Calculated properties

Q: What does scalar-relativistic PBE0 give for an isolated Fe⁰–Se⁰ atom pair (unrestricted formalism, lowest electronic state obtained) (remark: unlike r2SCAN's)?
A: The number of spin-up minus spin-down electrons with the atoms 0.4 Å apart is 0.00, the number of spin-up minus spin-down electrons with the atoms 1.1 Å apart is 4 and the number of spin-up minus spin-down electrons with the atoms 1.4 Å apart is 2.

Task: estimate the a mean-field microkinetic model on optB88-vdW//rev-vdW-DF2 (worse than guessing on published processes) result for the NiSi film grown by thermal ALD from sequential Ni(CH2CHCH2)2 and Si3H8 exposures, in that order, on Ni/Si-terminated NiSi(111) (doses: 10 Pa for 2 s then 100 Pa for 10 s, with 5 s purges) (remark: this model missed its lab check; growth from the precursor alone may be false; the model has no sink for the precursor's carbon, so any that stays limits growth; no growth of NiSi, with solid C favoured; that may be false, as this functional puts deposition too far uphill; not yet steady).
Answer: net growth per cycle (GPC) of Ni at 100 °C 0.0054 atoms/nm² and net growth per cycle (GPC) of Si at 100 °C 0.027 atoms/nm²

Task: estimate the r²SCAN result for fcc Cu Σ3(111)[1-10] symmetrical tilt grain boundary with H solute (solute coverage of one atom per 0.66 nm²) (remark: this method missed its lab check).
Answer: ΔE_seg for the lowest-energy segregation site, bulk Cu interstitial reference (negative = attractive) -0.01 eV

Task: estimate the PBE0-D3(BJ)//ωB97X-D3(BJ) result for gaseous RuClBr2 (name: dibromochlororuthenium) (remark: not checked against measurements).
Answer: first vertical ionization energy 9.21 eV, EA_v 2.97 eV, electron affinity (adiabatic) 3.62 eV and vertical detachment energy of the anion 4.00 eV